| crystal | case | method | remark | result |
|---|---|---|---|---|
| amorphous Al2O3 with 7.2 OH/nm² | reaction B2H6 → B2H6* (in which its B-H bond parts), in-plane cell area 1.11 nm² | r²SCAN+rVV10 | one patch of a glass that a learned potential made; other bonds change too; the slab has a lower form | length of the new B-O bond in the product 1.48 Å |
| bare a-InGaZnO4 | reaction BCl3 → BCl2* + Cl* (dissociative adsorption), A_cell = 1.16 nm² | r²SCAN+rVV10 | one patch of a glass that a learned potential made | length of the new B-O bond in the product 1.32 Å; length of the new Cl-Zn bond in the product 2.29 Å |